Calculated properties

Cu2MgAsSe4 (I-42m); r2SCAN meta-GGA; mean Bader charge on copper atoms 0.45 e; mean Bader charge on magnesium atoms 1.64 e; mean Bader charge on arsenic atoms 0.58 e; mean Bader charge on selenium atoms -0.78 e
Zn2Sn2SbP3 (C2); r2SCAN+rVV10 shifted to the HSE06 gap; refractive index n for 589 nm light polarised at 56° to the c axis 3.99; refractive index nb at 589 nm 4.27; n(589 nm) at 29° from the a axis 4.50